Computed values

Compound, Case, Method, Calculated direct band gap [eV]
AsSbSeTe2, atomically thin sheet, DFT-PBE, 0.603